DFT results

Calculations on La2Ce2O7 in Fd-3m with r2SCAN + SOC yield a r2SCAN Eg w/ SOC of 2.45 eV.
With r2SCAN + SOC, we obtain for ZrAgCsSeS2 in P21/m a r2SCAN Eg w/ SOC of 0.66 eV.
Calculations on C5H7N3O4 in P-1 with r2SCAN + SOC yield a r2SCAN Eg w/ SOC of 3.34 eV.
With r2SCAN + SOC, we obtain for ScF3 (scandium trifluoride) in Pm-3m a r2SCAN Eg w/ SOC of 6.96 eV.
Calculations on Sr3As4S9 in Pna21 with r2SCAN + SOC yield a r2SCAN Eg w/ SOC of 1.67 eV.
With r2SCAN + SOC, we obtain for C2H7O2N3 in P-1 a r2SCAN Eg w/ SOC of 3.98 eV.
Calculations on LaH2I in R-3m with r2SCAN + SOC yield a r2SCAN Eg w/ SOC of 2.57 eV.
With r2SCAN + SOC, we obtain for RhTe6Cl3 in R-3c a r2SCAN Eg w/ SOC of 0.98 eV.
With r2SCAN + SOC, we obtain for CaAl2(CO3)2(OH)4·4H2O in P-1 a r2SCAN Eg w/ SOC of 5.99 eV.
With r2SCAN + SOC, we obtain for AcCaPS in R3m a r2SCAN Eg w/ SOC of 1.20 eV.
With r2SCAN + SOC, we obtain for CsV2O13I3 in Ima2 a r2SCAN Eg w/ SOC of 1.77 eV.
With r2SCAN + SOC, we obtain for AuLi3O3 in P42/mnm a r2SCAN Eg w/ SOC of 2.35 eV.